Cs3KAu2Sb2 (space group Pm) / r²SCAN+rVV10 / shortest Au–Sb bond length: 2.65 Å / shortest K–Au bond length: 3.55 Å / shortest Cs–Au bond length: 3.66 Å